DFT results

Q: What does harmonic transition-state theory on rev-vdW-DF2 give for the reaction Ir(acac)(CO)2* → Ir(CH3C(O)CHC(CH2)O)(CO)2* + H* on Si-terminated IrSi(011) (axes b < a < c) (acac: acetylacetonate) (remark: this method missed its lab check on barriers; a bond is so stretched that an adsorbate may be little more than its pieces)?
A: The log10 k$_{b}$ (s⁻¹ per site, unit coverages) at 300 °C is 5.7.

Q: What does harmonic transition-state theory on RPBE//rev-vdW-DF2 give for the reaction SiCl* → Cl* + Si* on Si-terminated tetragonal MoSi2(112) precovered with 4.8 Si per nm² (surface cell area 1.24 nm²) (remark: the barrier may be far too high, as the path may not begin at the reactant's lowest pose; the surface itself rearranges; a lower path, on which other bonds change too, may exist)?
A: The log10 of the rate constant of the forward reaction in s⁻¹ at 200 °C is 0.1, the log10 of the rate constant of the forward reaction in s⁻¹ at 300 °C is 2.3 and the log10 of the rate constant of the forward reaction in s⁻¹ at 400 °C is 3.9.

Task: estimate the r²SCAN+rVV10 result for rs-Ga$_{0.75}$Sc$_{0.25}$N with 4.17 cation% Y (zero stress, one Ga$_{34}$Sc$_{12}$Y$_{2}$N$_{48}$ special quasirandom structure (SQS)) (remark: this method missed its lab check).
Answer: total energy relative to the wurtzite structure 442.3 meV per formula unit

Q: What does HSE06-D3(BJ)//r²SCAN+rVV10 give for the reaction O-H* + Ru(EtCp)2 → O-Ru(EtCp)* + EtCpH (Ru(EtCp)2 = bis(ethylcyclopentadienyl)ruthenium) on amorphous MoO3 with 4.1 OH per nm² (a model of molybdenum's native oxide) (1.46 nm² cell) (remark: r2SCAN+rVV10 missed its lab check on barriers; an electron probably moves on adsorption; its electronic state is in doubt; one patch of a glass that a learned potential made; the adsorbed molecule is an ion)?
A: The activation energy from the adsorbed state is 1.47 eV.

Task: estimate the rev-vdW-DF2 result for Rh(111) with adsorbed SiF$_{3}$.
Answer: shortest Si–Rh bond length between adsorbate and surface 2.29 Å and d(F–Si) in the adsorbate 1.61 Å

Task: estimate the r²SCAN+rVV10 result for HNEt2 adsorbed on Si(100)-(2×1), with one OH and one H on each dimer, and every OH on the same side of the row (0.85 intact molecules per nm²).
Answer: net Bader charge of the adsorbate 0.08 e and adsorbate-induced shift of the vacuum level -0.44 eV

Q: What does ωB97M-V/SMD//B3LYP-D4 with no outer waters give for the displacement of H$_{2}$O from [Co(H$_{2}$O)$_{6}$]³⁺ by C$_{6}$H$_{5}$N$_{3}$ to form [Co(C$_{6}$H$_{5}$N$_{3}$)(H$_{2}$O)$_{5}$]³⁺ in aqueous solution (ligand, in any protonation state: benzotriazole) (remark: this method missed its lab check; the method's mean absolute error on like measurements is 8.1 log units)?
A: The log10 of the complex formation constant at 25 °C is 5.5 and the standard reaction free energy ΔG° at 25 °C is -31.2 kJ/mol.

Task: estimate the r²SCAN with spin–orbit coupling result for delta-Ga (r2SCAN-optimized geometry).
Answer: ⟨v$_{F}$⟩ 10.2 ×10⁵ m/s